Simulation summary

PET-MAD (a learned potential) predicts that a (21-30) grain boundary in Ru has a boundary energy of 1.51 J/m² and an excess volume of 0.228 Å.